Within AM05, hexagonal Nb4Ga3 (No. 191) (+1% uniaxial strain along [1-100]) is found to have a density of states within about 0.2 eV of the Fermi energy of 0.853 states/eV per atom.